Computed values

formula, case, functional, remark, result
low-cristobalite SiO2 (101) facet terminated by single silanols at 4.9/nm², "C atom (in C3H8AlO2; bonded to H, O and 2 C) of the adsorbed product of the step O-AlMe(OiPr)* + H2O → O-Al(OH)(OiPr)* + CH4 (earlier: AlMe2(OiPr) monomer binds at O-H and loses Me as CH4), coverage 0.61 per nm²", PBEsol ΔSCF on r2SCAN+rVV10 geometries, "its lab check passed, but had no case like this; the product may have lower forms", "core-level C 1s binding energy (from the vacuum level of the adsorbate-free surface, calibrated to one measured line) 291.74 eV"
gas-phase reaction HfI(NMe2)3 → HfI(NMe2)2 + NMe2, -, PBE0-D3(BJ), -, Hf-N distance to the leaving ligand in the reactant 2.004 Å; total Wiberg-Mayer bond order to the leaving ligand 1.05; relaxed force constant of the bond that breaks 334 N/m; Bader charge on the leaving ligand in the reactant -0.56 e; electronic dissociation energy to unrelaxed fragments 425 kJ/mol
free-standing (110) slab of monoclinic (P21/c) Hf0.5Zr0.5O2 with 8 cation layers, "Hf and Zr in alternate planes, with 5 H2O taken up on each face per 38 Å² cell", r2SCAN+rVV10, not checked against measurements; some molecules are loosely bound and turn easily; sensitive to the arrangement of H, mean cation Bader charge in cation layer 1 (counted from the face with the higher vacuum level) 2.68 e; mean cation Bader charge in cation layer 2 (counted from the face with the higher vacuum level) 2.67 e; mean cation Bader charge in cation layer 3 (counted from the face with the higher vacuum level) 2.67 e; mean cation Bader charge in cation layer 4 (counted from the face with the higher vacuum level) 2.66 e; mean cation Bader charge in cation layer 5 (counted from the face with the higher vacuum level) 2.66 e; mean cation Bader charge in cation layer 6 (counted from the face with the higher vacuum level) 2.67 e
"aqueous cleavage of the In-O bond of In(OH)2(H2O)-OGa(OH)2(H2O) (a cluster model of an oxide of In, Ga, Zn or Sn, such as IGZO or ITO) by F⁻", "3 further explicit waters, etchant at 1 mol/L, a path on which the metal first binds the new group", PBE0-D3(BJ)/SMD//B3LYP-D4, "this method missed its lab check; the change with temperature is unreliable; the metal has fewer neighbors than in many solids, so may react far more easily than its film; the metal may hold too few waters; ωB97M-V's barriers on metals are below measured ones; forms with a further bridge, which can be much lower, were left out", "log10 of the Eyring rate per bond in s⁻¹ (80 °C, 1 mol/L of etchant) 8.5"